DFT results

Cd14SiTe16 in I-42m / r2SCAN+rVV10 / formation enthalpy: -0.4 eV/atom
Zn7AlOF15 in #25 / r2SCAN+rVV10 / formation enthalpy: -2.7 eV/atom
KBa8Cu8P8 in #160 / r2SCAN+rVV10 / formation enthalpy: -0.8 eV/atom
Hf6InN in #148 / r2SCAN / formation enthalpy: -0.6 eV/atom
LiRh3Ga2 in P-3m1 / r2SCAN / formation enthalpy: -0.7 eV/atom
Nb3Pb2N in #139 / r2SCAN / formation enthalpy: -0.3 eV/atom
SmYGe2 in #63 / r2SCAN / formation enthalpy: -0.9 eV/atom
NaTlF2 in Cmcm, no spin / r2SCAN / formation enthalpy: -2.3 eV/atom
SrZnAs2 in #11 / r2SCAN+rVV10 / formation enthalpy: -0.9 eV/atom
RbHf4Ta2N9 in #12 / r2SCAN / formation enthalpy: -1.5 eV/atom
(NH4)6Rb3Mg7Ru2F27 in #148 / HSE06 / formation enthalpy: -2.0 eV/atom
Ti4Tc4Si7 in #139 / r2SCAN / formation enthalpy: -0.6 eV/atom
Zn2Sb(BO3)3 in C2/c / r2SCAN+rVV10 / formation enthalpy: -2.1 eV/atom
Fr3SbTe3 in #62 / r2SCAN+D4 / formation enthalpy: -0.9 eV/atom
Y5Co3 in #63 / r2SCAN / formation enthalpy: 0.0 eV/atom
Al2CO (aluminum monoxycarbide) in #33 / r2SCAN / formation enthalpy: -1.4 eV/atom
Sc3SiB5 in #63 / r2SCAN / formation enthalpy: -0.7 eV/atom
As2S3 (arsenic trisulfide) in #206 / r2SCAN+rVV10 / formation enthalpy: -0.1 eV/atom [expt.: As2S3 (phase not stated): formation enthalpy -20 kcal/mol, or -0.173 eV/atom (298 K)]
Ca3LaGdTh3Br24 in #6 / r2SCAN+rVV10 / formation enthalpy: -2.1 eV/atom
La6Zn2O6Te2Se3 in #119 / HSEsol / formation enthalpy: -2.8 eV/atom
Sr2Ni2ScO4Cl2F in #63 / r2SCAN+rVV10 / formation enthalpy: -2.7 eV/atom
Pd36B7 in #5 / r2SCAN / formation enthalpy: -0.2 eV/atom
Co2P (dicobalt phosphide) in #129 / r2SCAN / formation enthalpy: -0.4 eV/atom [expt.: Co2P (Pnma): formation enthalpy -196 kJ/mol (298 K)]
ReN2H in P3m1 / r2SCAN+rVV10 / formation enthalpy: -0.3 eV/atom